* α-cristobalite SiO2(101) with 4.9 single silanols per nm², band of the O-H stretch of OH bonded to Hf and Si (one mode per cell) at the reacting site after the step O-HfCl(OH)2* + H2O → O-Hf(OH)3* + HCl (earlier: HfCl4 binds at O-H and loses Cl as HCl, then H2O replaces the grafted group's Cl with OH, releasing HCl (twice)), 1.6 nm² cell: GGA-PBEsol (remark: the product may have lower forms) mean length of the stretching bonds 0.982 Å
* Si(110) covered with hydrogen except at the reacting site, band of the Ge-B stretch of BH2 bonded to Ge (one mode per cell) at the reacting site after the step BH3(g) → BH2* + H* (at two bonded surface atoms (bare Ge and bare Ge)), cell area 1.3 nm²: rev-vdW-DF2 (remark: the product may have lower forms) mean length of the stretching bonds 2.001 Å
* amorphous InGaZnO4 with 6.9 OH per nm², band of the symmetric Si-H stretch of SiH2 bonded to two O (one mode per cell) at the reacting site after the step O-SiH3* + H2O → O-SiH2(OH)* + H2 (earlier: SiH3(NiPr2) binds at O-H and loses NiPr2 as HNiPr2), 1.2 nm² cell: r2SCAN+rVV10 (remark: one small patch, and a learned potential made the glass; the product may have lower forms) mean length of the stretching bonds 1.493 Å, Cartesian force constant between the bond's two atoms (along the bond) 15.0 eV/Å²
* β-Si3N4(0001) with 6.0 NH2 and 6.0 NH per nm², band of the Ru-C stretch of CH bonded to two C and Ru (mixed with the Ru-C stretch of C bonded to three C and Ru; one mode per cell) at the reacting site after the step N-H* + Ru(EtCp)(dmpd) → N-Ru(EtCp)* + Hdmpd (dmpd = 2,4-dimethylpentadienyl), 1.5 nm² cell: r2SCAN+rVV10 (remark: the product may have lower forms) mean length of the stretching bonds 2.093 Å, Cartesian force constant between the bond's two atoms (along the bond) 9.7 eV/Å²
* clean Ir(111), band of the antisymmetric C-H stretch of CH3 bonded to Pt (6 modes per cell) at the reacting site after the step Pt(MeCp)Me3 → C9H15Pt* + H* (Pt(MeCp)Me3 dissociates at a C-H bond of the ring's methyl), cell area 1.0 nm²: r2SCAN+rVV10 (remark: the product may have lower forms) mean length of the stretching bonds 1.092 Å, Cartesian force constant between the bond's two atoms (along the bond) 30.7 eV/Å²
* hydroxylated monoclinic HfO2(-111), with 2.3 terminal OH and 2.3 bridging OH per nm², band of the Hf-O stretch of OH bonded to two Hf (mixed with the antisymmetric W-F stretch of F bonded to Hf and W; antisymmetric Hf-O stretch of O bonded to three Hf and W; the lower in wavenumber of 2 such; one mode per cell) at the reacting site after the step O-H* + WF6 → O-WF5* + HF, 1.3 nm² cell: rev-vdW-DF2 (remark: other bonds also changed, which the equation doesn't show; the product may have lower forms) mean length of the stretching bonds 2.152 Å
* Mo(110) with 0.5 ML O in threefold hollows, (2×1), band of the antisymmetric Mo-N stretch of NH2 bonded to two Mo (one mode per cell) at the reacting site after the step NH3 → NH2* + H* (NH3 dissociates at a bond to H), cell area 1.1 nm²: r2SCAN+rVV10 (remark: the product may have lower forms) mean length of the stretching bonds 2.170 Å, Cartesian force constant between the bond's two atoms (along the bond) 7.3 eV/Å²